Simulation summary

crystal	case	functional	remark	result
Mo(110)-(2×1) with 0.5 ML of O in threefold hollow sites	C atom (in C11H19O2; bonded to O and 2 C; one of 2 alike) of reacted 2,2,6,6-tetramethyl-3,5-heptanedione (enol) (split into C11H19O2 (on Mo) and H (on O)), at a coverage of 0.55/nm²	PBEsol ΔSCF on r²SCAN+rVV10 geometries	its lab check passed, but had no case like this; other products may be lower	core-level C 1s binding energy (from the Fermi level, calibrated to one measured line) 285.57 eV
amorphous Ta40W35Si25 with one added K atom	atom relaxed after insertion at the largest voids, unweighted mean over sites	RPBE on r²SCAN geometries	the same calculation in r2SCAN missed its lab check; a learned potential made the glass; single hops understate the barrier to diffusion	barrier of the easiest single hop 1.74 eV; solution energy at the easiest hop's saddle (against bulk K) 7.85 eV
gaseous Rh(CO)(CNMe)	name: carbonyl(methyl isocyanide)rhodium	binary-encounter-Bethe (BEB) theory on G0W0 levels//ωB97X-D3(BJ)	not checked against measurements	peak total electron-impact ionization cross section 17.7 Å²; electron energy at the peak of the ionization cross section 76 eV
interstitial H in amorphous In-W-Zn oxide (In:W:Zn = 3:1:2)	charge -1, with H bonded to Zn at 1.60 Å, Zn at 1.79 Å, and 2.42 Å from the nearest O	DFT-r2SCAN	a learned potential made the glass; this method's wavenumbers just missed their lab check	highest harmonic wavenumber of H 1618 cm-1; Bader charge of H -0.38 e